Calculations on N on O's site next to Si on Al's site in α-Al2O3 in R-3c (charge -1, spin 1/2, about C1 symmetry, nucleus: O with 3 Al at 1.77 to 1.89 Å, 2.49 Å from the atom with the most spin) with HSE06 (remark: this charge is never the stable one) yield an integrated p spin density inside the atomic PAW sphere of 0.057 electrons.